Computed values

## orthorhombic CdMnO₃ [Pnma]
r2SCAN+U results
mean atomic volume: 10 Å^3/atom